When the 13 non-hydroxyl O atoms (those within 4 Å of the defect) at interstitial H (charge -1; as a hydroxyl; nearest metals Zn at 2.2 Å, Zn at 2.5 Å, Ga at 2.7 Å, Ga at 2.8 Å and Ga at 3.0 Å) in amorphous Ga-Zn oxide (Ga:Zn = 1:1) is calculated with r²SCAN (remark: not checked against measurements; a learned potential made the glass; metals trap two of the electrons; without the cell's charged background, about 0.2 eV higher per unit of positive charge), the site-averaged initial-state O 1s CLBE shift relative to the same sites without the defect is -0.11 eV. When the 10 O atoms (those within 4 Å of the defect) at an O vacancy (charge +2; the missing O was bonded to 2 Ga and 1 Zn; nearest metals Zn at 2.1 Å, Ga at 2.4 Å, Ga at 2.6 Å, Ga at 2.9 Å and Ga at 3.2 Å) in amorphous ternary oxide containing gallium and zinc in a mole ratio of 5 to 1 is calculated with r²SCAN (remark: not checked against measurements; a learned potential made the glass; without the cell's charged background, about 0.2 eV higher per unit of positive charge), the site-averaged initial-state O 1s CLBE shift relative to the same sites without the defect is 0.28 eV. When the 11 O atoms (those within 4 Å of the defect) at an O vacancy (charge 0; the missing O was bonded to 2 In, 1 Ga and 1 Zn; nearest metals In at 1.4 Å, Ga at 1.7 Å, In at 2.5 Å, Zn at 2.6 Å and In at 3.5 Å) in amorphous In-Ga-Zn oxide (In:Ga:Zn = 10:1:1) is calculated with r²SCAN (remark: not checked against measurements; a learned potential made the glass), the site-averaged initial-state O 1s CLBE shift relative to the same sites without the defect is -0.02 eV. When the 17 O atoms (those within 4 Å of the defect) at an O vacancy holding one H (charge -1; as H on metal; the missing O was bonded to 2 Ga and 1 Zn; nearest metals Ga at 1.5 Å, Ga at 1.6 Å, Zn at 2.0 Å, Ga at 3.5 Å and Zn at 3.5 Å) in amorphous InGaZnO_x (In/Ga/Zn molar ratio 1/3/2) is calculated with r²SCAN (remark: not checked against measurements; a learned potential made the glass; metals trap two of the electrons, and in HSE06 such forms are almost never as stable as charge +1; without the cell's charged background, about 0.2 eV higher per unit of positive charge), the site-averaged initial-state O 1s CLBE shift relative to the same sites without the defect is -0.17 eV. When the 12 non-hydroxyl O atoms (those within 4 Å of the defect) at interstitial H (charge -1; as a hydroxyl; nearest metals Ga at 2.4 Å, Zn at 2.4 Å, In at 2.5 Å, In at 2.8 Å and Ga at 3.3 Å) in amorphous InGaZnO4 generated with a cooling rate of 3 K/ps is calculated with r²SCAN (remark: not checked against measurements; a learned potential made the glass; it may ionize in a larger cell; metals trap two of the electrons, and in HSE06 such forms are almost never as stable as charge +1; includes a lasting rearrangement of the glass; without the cell's charged background, about 0.2 eV higher per unit of positive charge), the site-averaged initial-state O 1s CLBE shift relative to the same sites without the defect is -0.16 eV. We ran r²SCAN on the 12 O atoms (those within 4 Å of the defect) at an O vacancy holding one H (charge +1; as H on metal; the missing O was bonded to 4 In; nearest metals In at 2.1 Å, In at 2.2 Å, In at 2.4 Å, In at 2.7 Å and Zn at 3.0 Å) in amorphous In-Ga-Zn oxide (In:Ga:Zn = 2:1:3) (remark: not checked against measurements; a learned potential made the glass; without the cell's charged background, about 0.2 eV higher per unit of positive charge) and found that its site-averaged initial-state O 1s CLBE shift relative to the same sites without the defect is 0.21 eV. When the 11 non-hydroxyl O atoms (those within 4 Å of the defect) at interstitial H (charge +1; as a hydroxyl; nearest metals Zn at 2.4 Å, Zn at 2.4 Å, Zn at 2.6 Å, Zn at 2.6 Å and In at 2.6 Å) in amorphous ternary oxide containing indium and zinc in a mole ratio of 1 to 3 is calculated with r²SCAN (remark: not checked against measurements; a learned potential made the glass; without the cell's charged background, about 0.2 eV higher per unit of positive charge), the site-averaged initial-state O 1s CLBE shift relative to the same sites without the defect is 0.07 eV. We ran r²SCAN on the 11 O atoms (those within 4 Å of the defect) at an O vacancy (charge +2; the missing O was bonded to 2 In, 1 Ga and 1 Zn; nearest metals In at 2.3 Å, Zn at 2.3 Å, In at 2.9 Å, Ga at 2.9 Å and Ga at 3.4 Å) in amorphous InGaZnO_x (In/Ga/Zn molar ratio 2/3/1) (remark: not checked against measurements; a learned potential made the glass; without the cell's charged background, about 0.2 eV higher per unit of positive charge) and found that its site-averaged initial-state O 1s CLBE shift relative to the same sites without the defect is 0.18 eV. When the 13 non-hydroxyl O atoms (those within 4 Å of the defect) at interstitial H (charge -1; as a hydroxyl; nearest metals In at 2.5 Å, In at 2.5 Å, Zn at 2.5 Å, In at 2.6 Å and In at 2.7 Å) in amorphous In-Ga-Zn oxide (In:Ga:Zn = 5:1:3) is calculated with r²SCAN (remark: not checked against measurements; a learned potential made the glass; it may ionize in a larger cell; metals trap two of the electrons, and in HSE06 such forms are almost never as stable as charge +1; includes a lasting rearrangement of the glass; without the cell's charged background, about 0.2 eV higher per unit of positive charge), the site-averaged initial-state O 1s CLBE shift relative to the same sites without the defect is -0.06 eV. We ran r²SCAN on the 11 non-hydroxyl O atoms (those within 4 Å of the defect) at interstitial H (charge -1; as a hydroxyl; nearest metals In at 2.5 Å, In at 2.7 Å, In at 2.8 Å, In at 2.9 Å and In at 2.9 Å) in amorphous-phase In2O3 (remark: not checked against measurements; a learned potential made the glass; it may ionize in a larger cell; metals trap two of the electrons, and in HSE06 such forms are almost never as stable as charge +1; includes a lasting rearrangement of the glass; without the cell's charged background, about 0.2 eV higher per unit of positive charge) and found that its site-averaged initial-state O 1s CLBE shift relative to the same sites without the defect is -0.07 eV. We ran r²SCAN on the 102 O atoms in amorphous InGaZnO_x (In/Ga/Zn molar ratio 3/2/1) (melt-quench model no. 8, without defects) (remark: not checked against measurements; a learned potential made the glass) and found that its average initial-state O 1s binding energy shift of the 5 atoms bonded to 2 Ga and 1 Zn, relative to the average over all O atoms is 0.05 eV, its average initial-state O 1s binding energy shift of the 13 atoms bonded to 2 In and 1 Ga, relative to the average over all O atoms is -0.23 eV, its average initial-state O 1s binding energy shift of the 6 atoms bonded to 2 In and 2 Ga, relative to the average over all O atoms is 0.42 eV, its mean initial-state O 1s BE of the 10 atoms with a first shell of 2 In, 1 Ga and 1 Zn minus that of all O atoms is 0.10 eV, its O 1s XPS binding energy shift from the all-O average (initial-state approximation, mean of the 9 sites coordinated to 3 In) is -0.32 eV and its average initial-state O 1s binding energy shift of the 9 atoms bonded to 3 In and 1 Ga, relative to the average over all O atoms is 0.16 eV. We ran r²SCAN on the 11 O atoms (those within 4 Å of the defect) at an O vacancy (charge +2; the missing O was bonded to 3 In; nearest metals In at 2.1 Å, In at 2.5 Å, In at 2.8 Å, Zn at 3.0 Å and Zn at 3.3 Å) in amorphous ternary oxide containing indium and zinc in a mole ratio of 2 to 1 (remark: not checked against measurements; a learned potential made the glass; includes a lasting rearrangement of the glass; without the cell's charged background, about 0.2 eV higher per unit of positive charge) and found that its site-averaged initial-state O 1s CLBE shift relative to the same sites without the defect is 0.07 eV. We ran r²SCAN on the 11 non-hydroxyl O atoms (those within 4 Å of the defect) at interstitial H (charge -1; as a hydroxyl; nearest metals Zn at 2.4 Å, Zn at 2.4 Å, Ga at 2.5 Å, Zn at 2.9 Å and Zn at 3.1 Å) in amorphous Ga-Zn oxide (Ga:Zn = 1:2) (remark: not checked against measurements; a learned potential made the glass; metals trap two of the electrons, and in HSE06 such forms are almost never as stable as charge +1; includes a lasting rearrangement of the glass; without the cell's charged background, about 0.2 eV higher per unit of positive charge) and found that its site-averaged initial-state O 1s CLBE shift relative to the same sites without the defect is 0.05 eV. When the 15 O atoms (those within 4 Å of the defect) at an O vacancy (charge 0; the missing O was bonded to 3 In; nearest metals In at 1.7 Å, In at 2.0 Å, In at 2.2 Å, In at 3.2 Å and In at 3.3 Å) in amorphous In-Ga oxide (In:Ga = 2:1) is calculated with r²SCAN (remark: not checked against measurements; a learned potential made the glass), the site-averaged initial-state O 1s CLBE shift relative to the same sites without the defect is 0.13 eV. We ran r²SCAN on the 12 O atoms (those within 4 Å of the defect) at an O vacancy (charge +2; the missing O was bonded to 1 In and 2 Zn; nearest metals Zn at 2.0 Å, In at 2.0 Å, Zn at 2.1 Å, Ga at 3.5 Å and In at 3.7 Å) in amorphous InGaZnO_x (In/Ga/Zn molar ratio 1/2/1) (remark: not checked against measurements; a learned potential made the glass; includes a lasting rearrangement of the glass; without the cell's charged background, about 0.2 eV higher per unit of positive charge) and found that its site-averaged initial-state O 1s CLBE shift relative to the same sites without the defect is 0.26 eV. When the 11 O atoms (those within 4 Å of the defect) at an O vacancy holding one H (charge +1; as H on metal; the missing O was bonded to 2 In and 1 Ga; nearest metals Ga at 1.7 Å, In at 2.1 Å, In at 2.3 Å, Ga at 3.4 Å and Ga at 3.5 Å) in amorphous In-Ga oxide (In:Ga = 1:2) is calculated with r²SCAN (remark: not checked against measurements; a learned potential made the glass; without the cell's charged background, about 0.2 eV higher per unit of positive charge), the site-averaged initial-state O 1s CLBE shift relative to the same sites without the defect is 0.29 eV. We ran r²SCAN on the 11 non-hydroxyl O atoms (those within 4 Å of the defect) at interstitial H (charge +1; as a hydroxyl; nearest metals In at 2.6 Å, In at 2.6 Å, In at 2.6 Å, Ga at 2.7 Å and In at 2.8 Å) in amorphous InGaZnO_x (In/Ga/Zn molar ratio 3/1/1) (remark: not checked against measurements; a learned potential made the glass; includes a lasting rearrangement of the glass; without the cell's charged background, about 0.2 eV higher per unit of positive charge) and found that its site-averaged initial-state O 1s CLBE shift relative to the same sites without the defect is 0.04 eV. We ran r²SCAN on the 11 O atoms (those within 4 Å of the defect) at an O vacancy (charge +2; the missing O was bonded to 2 In, 1 Ga and 1 Zn; nearest metals Ga at 1.6 Å, Zn at 2.1 Å, In at 2.6 Å, In at 2.8 Å and Zn at 3.4 Å) in amorphous InGaZnO_x (In/Ga/Zn molar ratio 2/1/2) (remark: not checked against measurements; a learned potential made the glass; without the cell's charged background, about 0.2 eV higher per unit of positive charge) and found that its site-averaged initial-state O 1s CLBE shift relative to the same sites without the defect is 0.19 eV. When the 15 O atoms (those within 4 Å of the defect) at an O vacancy holding one H (charge -1; as H on metal; the missing O was bonded to 1 Ga and 3 Zn; nearest metals Zn at 1.5 Å, Ga at 1.7 Å, Zn at 2.0 Å, Zn at 2.3 Å and Ga at 3.5 Å) in amorphous InGaZnO_x (In/Ga/Zn molar ratio 1/3/6) is calculated with r²SCAN (remark: not checked against measurements; a learned potential made the glass; metals trap two of the electrons, and in HSE06 such forms are almost never as stable as charge +1; without the cell's charged background, about 0.2 eV higher per unit of positive charge), the site-averaged initial-state O 1s CLBE shift relative to the same sites without the defect is -0.18 eV. We ran r²SCAN on the 12 non-hydroxyl O atoms (those within 4 Å of the defect) at interstitial H (charge -1; as a hydroxyl; nearest metals Zn at 2.4 Å, In at 2.6 Å, In at 2.7 Å, In at 3.0 Å and In at 3.3 Å) in amorphous InGaZnO_x (In/Ga/Zn molar ratio 4/1/1) (remark: not checked against measurements; a learned potential made the glass; metals trap two of the electrons, and in HSE06 such forms are almost never as stable as charge +1; includes a lasting rearrangement of the glass; without the cell's charged background, about 0.2 eV higher per unit of positive charge) and found that its site-averaged initial-state O 1s CLBE shift relative to the same sites without the defect is 0.05 eV. We ran r²SCAN on the 18 O atoms (those within 4 Å of the defect) at an O vacancy with one H 2.1 Å away (charge -1; as H on metal; the missing O was bonded to 2 In and 1 Ga; the metals nearest to the vacant site are Ga at 1.5 Å, In at 1.7 Å, In at 2.3 Å, Ga at 3.8 Å and In at 3.9 Å) in amorphous InGaZnO_x (In/Ga/Zn molar ratio 2/1/1) (remark: not checked against measurements; a learned potential made the glass; metals trap two of the electrons, and in HSE06 such forms are almost never as stable as charge +1; without the cell's charged background, about 0.2 eV higher per unit of positive charge) and found that its site-averaged initial-state O 1s CLBE shift relative to the same sites without the defect is -0.09 eV. We ran r²SCAN on the 13 O atoms (those within 4 Å of the defect) at an O vacancy holding one H (charge -1; as H on metal; the missing O was bonded to 3 Ga; nearest metals Ga at 1.5 Å, Ga at 1.7 Å, Ga at 2.1 Å, Zn at 3.6 Å and Ga at 3.6 Å) in amorphous ternary oxide containing gallium and zinc in a mole ratio of 2 to 1 (remark: not checked against measurements; a learned potential made the glass; metals trap two of the electrons; without the cell's charged background, about 0.2 eV higher per unit of positive charge) and found that its site-averaged initial-state O 1s CLBE shift relative to the same sites without the defect is -0.19 eV. We ran r²SCAN on the 10 O atoms (those within 4 Å of the defect) at an O vacancy (charge +2; the missing O was bonded to 3 In; nearest metals In at 2.3 Å, In at 2.4 Å, In at 2.4 Å, In at 3.2 Å and In at 3.5 Å) in amorphous ternary oxide containing indium and zinc in a mole ratio of 5 to 1 (remark: not checked against measurements; a learned potential made the glass; without the cell's charged background, about 0.2 eV higher per unit of positive charge) and found that its site-averaged initial-state O 1s CLBE shift relative to the same sites without the defect is 0.29 eV.